{"compound": "non-crystalline HfO2 with 6.7 surface OH groups per square nanometer", "system": "reaction [C5H7O2]* + HfI4 → I* + [C5H7O2]HfI3* at a full inhibitor layer of acetylacetone (enol) (bound by Hacac + OH* → C5H7O2* + H2O; 3.3 per nm²), less one molecule per cell,, supercell area of 1.19 nm²", "method": "optB88-vdW//r²SCAN+rVV10", "remark": "not checked against measurements; from a constrained structure, not a true saddle; one patch of a glass that a learned potential made; the constraint may raise the top", "TS energy relative to separated reactants [eV]": 0.55, "energy barrier with respect to the adsorbed state [eV]": 1.85}
{"compound": "amorphous SiO2 with 4.1 OH per nm²", "system": "reaction O-H* + AlMe3 → O-AlMe2* + CH4 (AlMe3 = trimethylaluminium) at a full inhibitor layer of bis(dimethylamino)dimethylsilane (bound by SiMe2(NMe2)2 + H* → SiC4H12N* + C2H7N; 2.1 per nm²), 1.45 nm² cell", "method": "optB88-vdW//r²SCAN+rVV10", "remark": "not checked against measurements; one patch of a glass that a learned potential made; the slab has a lower form", "TS energy relative to separated reactants [eV]": -0.05, "energy barrier with respect to the adsorbed state [eV]": 1.21, "ΔE‡ shift of the TS level by the inhibitor (inhibited − uninhibited, best site on each) [eV]": 0.89, "ΔE_rxn (separated reactants → adsorbed products) [eV]": -1.73, "ΔE, separated reactants → separated products [eV]": -1.79}
{"compound": "amorphous Si3N4 with 4.3 NH2 and 4.3 NH per nm²", "system": "reaction N-H* + MoCl5 → N-MoCl4* + HCl at a full inhibitor layer of benzotriazole (bound by benzotriazole + NH2* → C6H4N3* + NH3; 3.4 per nm²), 1.16 nm² cell", "method": "optB88-vdW//r²SCAN+rVV10", "remark": "not checked against measurements; a higher saddle may lie on the way; an unconfirmed saddle; its edge-sharing tetrahedra may be unusually reactive; one patch of a glass that a learned potential made; the slab has a lower form", "TS energy relative to separated reactants [eV]": 1.65, "energy barrier with respect to the adsorbed state [eV]": 2.57, "ΔE‡ shift of the TS level by the inhibitor (inhibited − uninhibited, best site on each) [eV]": 2.67}
{"compound": "clean ruthenium (0001) surface", "system": "reaction Hf(NO3)4 → HfN4O12* (with its ring open) at a full inhibitor layer of acetic acid (bound by AcOH → C2H3O2* + ½ H2; 7.6 per nm²), supercell area of 1.57 nm²", "method": "optB88-vdW//r²SCAN+rVV10", "remark": "not checked against measurements; an inhibitor lifts off the surface, over an unknown barrier; includes a rearrangement of the surface; the inhibitors move aside, over an unknown barrier", "TS energy relative to separated reactants [eV]": -0.57}
{"compound": "bare W(110)", "system": "reaction Mo(cht)(CO)3 → Mo(cht)(CO)3* (between the inhibitors; Mo(cht)(CO)3 = tricarbonyl(cycloheptatriene)molybdenum) at a full inhibitor layer of 3-hexyne (bound by hexyne → C6H9* + ½ H2; 3.4 per nm²), less one molecule per cell,, 1.48 nm² cell", "method": "r²SCAN+rVV10", "remark": "not checked against measurements; the top may be a constrained point on the way into the layer", "TS energy relative to separated reactants [eV]": -0.36, "energy barrier with respect to the adsorbed state [eV]": 0.41}
{"compound": "amorphous Al2O3 with 7.2 OH per nm²", "system": "reaction O-[C3H9Si]* + MoO2Cl2 → O-MoO2Cl* + [C3H9Si]Cl at a full inhibitor layer of hexamethyldisilazane (bound by SiMe3(NHSiMe3) + H* → SiC3H9* + SiC3H11N; 2.7 per nm²), less one molecule per cell,, 1.11 nm² cell", "method": "rev-vdW-DF2//r²SCAN+rVV10", "remark": "not checked against measurements; one patch of a glass that a learned potential made; the slab has a lower form", "TS energy relative to separated reactants [eV]": 0.27, "energy barrier with respect to the adsorbed state [eV]": 1.23, "ΔE_rxn (separated reactants → adsorbed products) [eV]": -0.62, "ΔE, separated reactants → separated products [eV]": -0.20}
{"compound": "clean copper (111) surface", "system": "reaction HfCp(NMe2)3 → Hf(C5H5)(NMe2)2* + NMe2* (HfCp(NMe2)3 = (cyclopentadienyl)tris(dimethylamido)hafnium) at a full inhibitor layer of benzotriazole (bound by benzotriazole → C6H4N3* + ½ H2; 4.7 per nm²), supercell area of 1.48 nm²", "method": "optB88-vdW//r²SCAN+rVV10", "remark": "not checked against measurements; a surface atom is drawn up, over an unknown barrier; from a constrained structure, not a true saddle", "TS energy relative to separated reactants [eV]": 2.65, "energy barrier with respect to the adsorbed state [eV]": 3.48, "ΔE‡ shift of the TS level by the inhibitor (inhibited − uninhibited, best site on each) [eV]": 3.05}